Task: estimate the DFT (r2SCAN) result for Pb₂SnZn₆Sc₆ (C2/m) (at 9 GPa).
Answer: unit-cell parameter a 7.662 Å, cell parameter along the b axis 13.30 Å, lattice parameter c 5.276 Å, crystallographic density Dx 7.400 g/cm³, avg. NN distance rNN 2.624 Å and distance from zinc to the closest atom in its first coordination shell 2.416 Å